Crystal & Space group & Theory & Volume [Å³ per atom] \\
\hline
Ge3Si3P8 & C2 & PET-MAD-S 1.6 (machine-learned potential) & 19.5 \\
In$_4$AlNAs$_4$ & Cm, no. 8 & r²SCAN & 23.8 \\